Computed values

With r²SCAN, we obtain for O6SnSr2Zr [P4/mmm, #123] (remark: doubtful: it includes the strain energy of another functional's geometry) a ΔHf of -3.1 eV/atom.
With PBE, we obtain for Na4O4Rh [I4/m, #87] a ΔHf of -1.2 eV/atom.
With PBE+U, we obtain for CoCs3K3O4 [P63mc, #186] a ΔHf of -1.2 eV/atom.
Calculations on In2Al5 [I4/mmm] with SevenNet-l3i5 (machine-learned potential) yield a ΔHf of 0.1 eV/atom.
Calculations on Sr2GdBiO6 [P21/c] with PBE+U yield a ΔHf of -2.8 eV/atom.
With LDA, we obtain for NiO6RbV [Imma, #74] a ΔHf of -1.6 eV/atom.
Calculations on AgCo [P-6m2, #187] with PBE yield a ΔHf of 0.5 eV/atom.
Calculations on LiPd [R-3m, #166] with WC yield a ΔHf of -0.4 eV/atom.
Calculations on Al8BaZr [C2/m, #12] with MACE-MPA-0 (machine-learned potential) yield a ΔHf of -0.1 eV/atom.
With PBE, we obtain for Sn2GeSiO8 [C2] (remark: doubtful: it includes the strain energy of another functional's geometry) a ΔHf of -1.7 eV/atom.
Calculations on PbSb2Si [P3m1, #156] with PET-MAD-S 1.6 (machine-learned potential) yield a ΔHf of 0.3 eV/atom.
Calculations on Bi2SSeTe [R3m] (R3m order with 50% unlike pairs) with revPBE+D3(BJ) (remark: doubtful: it includes the strain energy of another functional's geometry) yield a ΔHf of -0.4 eV/atom.
Calculations on MoSi [P213, #198] with PET-OMat-S (machine-learned potential) yield a ΔHf of -0.4 eV/atom.
Calculations on Fe5B2Ge [I4/mcm] with PET-OMat-S (machine-learned potential) yield a ΔHf of -0.2 eV/atom.
Calculations on lucabindiite (As4ClKO6) with PBE yield a ΔHf of -1.3 eV/atom.
Calculations on AlBP2 [P-4m2] with PBE yield a ΔHf of -0.3 eV/atom.
Calculations on quartz (silicon(IV) oxide) [P3221, #154] with WC (remark: doubtful: it includes the strain energy of another functional's geometry) yield a ΔHf of -2.8 eV/atom. In the lab, SiO2 (P3221) shows a formation enthalpy of -910.9 kJ/mol (low quartz (α-quartz), 298 K).
With PET-OMAD-S (machine-learned potential), we obtain for SnCd2Se3 [I4/mmm] a ΔHf of -0.5 eV/atom.
With optB88-vdW, we obtain for ordered In0.25Ga0.75P0.75As0.25 [Cm, #8] a ΔHf of -0.3 eV/atom.
With MACE-MPA-0 (machine-learned potential), we obtain for Co3Fe2MnNi6 [Pmm2, #25] a ΔHf of -0.1 eV/atom.
With PBEsol, we obtain for N2RuZr [R-3m, #166] a ΔHf of -0.9 eV/atom.
Calculations on α-quartz germanium(IV) oxide [P3221, #154] with WC yield a ΔHf of -1.6 eV/atom. Experiment gives GeO2 (P3221) a formation enthalpy of -131.7 kcal/mol, or -1.904 eV/atom (quartz type).
Calculations on HgFeO2 [Fddd] with PBE+U yield a ΔHf of -0.9 eV/atom.
With rev-vdW-DF2, we obtain for GaSb (gallium(III) antimonide) [Pa-3, #205] (remark: doubtful: it includes the strain energy of another functional's geometry) a ΔHf of 0.0 eV/atom. Experimentally, GaSb (zincblende, F-43m) has a formation enthalpy of -43.9 kJ/mol (300 K).